First-principles data

When HgZnSe2 (P3m1) is calculated with PET-OMat-S (machine-learned potential), the lowest zone-center optical phonon frequency (negative if imaginary) is 32.68 cm-1.